Calculated properties

* Y2Pd5Cu5 (Pmmm), Cd substituting for Pd (next to 4 Cu, 5 Pd and 3 Y), 1 in 10: r2SCAN+rVV10 near-Fermi-level density of states (DOS, window half-width ≈ 0.4 eV) 0.364 states/eV per atom
* Al8As3PSb4 (R-3m): HSE06 near-Fermi-level density of states (DOS, window half-width ≈ 0.4 eV) 0.306 states/eV per atom
* Si₆CGe₅ (#6), Sn on the Ge site (Sn_Ge) (site 2 of 5), 1 out of 20: vdW-DF2 near-Fermi-level density of states (DOS, window half-width ≈ 0.4 eV) 0.073 states/eV per atom
* Co₃Pd₂ (#187), Ir on the Co site (Ir_Co) (site 2 of 4), 16.7% Ir doping: PBEsol near-Fermi-level density of states (DOS, window half-width ≈ 0.4 eV) 1.194 states/eV per atom, spin polarization near the Fermi level -33.34 %, total spin magnetic moment of the cell 9.283 μ_B, maximum site-projected spin moment 1.843 μ_B
* LuY₂FeCo₈ (#160): PBEsol near-Fermi-level density of states (DOS, window half-width ≈ 0.4 eV) 1.274 states/eV per atom, spin polarization near the Fermi level -48.02 %, maximum site-projected spin moment 2.352 μ_B, enthalpy of mixing ΔH_mix from the R3̄m end members LuY₂Fe₉ and LuY₂Co₉ -12.82 meV per atom
* Cr₂₃C₆ (#225): HSE03 near-Fermi-level density of states (DOS, window half-width ≈ 0.4 eV) 0.582 states/eV per atom
* Cu3Au-type Ni₃In, Bi on the In site (Bi_In), 1 out of 8: r2SCAN near-Fermi-level density of states (DOS, window half-width ≈ 0.4 eV) 0.723 states/eV per atom, spin polarization near the Fermi level -47.03 %, total spin magnetic moment of the cell 6.422 μ_B, maximum site-projected spin moment 0.353 μ_B
* Sr₃FeN₃ (#176), neutral Li interstitial (Liᵢ), simulation box of 28 atoms: PBEsol near-Fermi-level density of states (DOS, window half-width ≈ 0.4 eV) 0.472 states/eV per atom, total spin magnetic moment of the cell 0.007 μ_B, maximum site-projected spin moment 1.409 μ_B